Calculated properties

[r2SCAN] orthorhombic La2AlSi2 in Immm, on the lattice of La2InSi2: bulk resistivity at room temperature = 80.9 μΩ cm